Simulation summary

Within PBE0-D3(BJ) on r2SCAN+rVV10 geometries, one Ar atom in amorphous SiO2 of low density (remark: not checked against measurements; the glass is a bond-switching model; in some cells the top is approximate, as no saddle converged) is found to have a median permeation activation energy EP (5 cells, maximum along the most favorable pathway through the glass, measured from the free gas) of 0.04 eV and an energy barrier for diffusion along the easiest path through the glass (highest point minus lowest-energy site, median of 5 supercells) of 0.30 eV. Within r2SCAN on r2SCAN+rVV10 geometries, one Xe atom in amorphous hydrogenated silicon carbonitride (a-SiCN:H) containing 39 at.% hydrogen (Si36N22C28H54 model) (bottleneck of one cell, d(center–nearest atom) = 0.98 Å in the unperturbed host, guest–host d_min = 2.59 Å for Xe···H) (remark: not checked against measurements; the glass is a bond-switching model) is found to have an Ea for permeation (highest transition state on the easiest route through the glass vs. the free gas) of 1.80 eV and a migration barrier from the lowest-energy site to the highest saddle point on the most favorable path through the glass of 1.52 eV.